| formula | case | method | remark | initial-state part of the Ge 3d5/2 shift (relative to Ge bonded to 4 Cl in gaseous GeCl4) [eV] |
|---|---|---|---|---|
| bare Si(100), with buckled dimers (p(2×2)) | Ge atom (in Cl2Ge; bonded to 2 Cl, and to Si of the surface) of reacted GeCl4 (split into Cl2Ge (on Si) and 2 × Cl (on Si)), coverage 0.85 per nm² | r2SCAN ΔSCF on r2SCAN+rVV10 geometries | not checked against measurements; a 3p hole stands in for the 3d one; other products may be lower | -1.33 |